DFT results

Formula; Space group; Method; Result
Cs3UPu2Se6; C2/m; r2SCAN+rVV10; formation energy per atom -1.77 eV/atom
Ba(ClO4)2; Fddd; r2SCAN shifted to the HSE06 gap; "lowest photon energy with direct absorption coefficient α_dir ≥ 1 μm⁻¹ 8.25 eV; calculated absorption onset energy minus bandgap 0.24 eV; lowest photon energy with direct absorption coefficient α_dir ≥ 10 μm⁻¹ 8.32 eV; direct optical absorption coefficient α at λ = 589 nm 0.00 per μm; theoretical maximum power conversion efficiency of a 0.5 μm thick solar cell from direct absorption 0.0 %"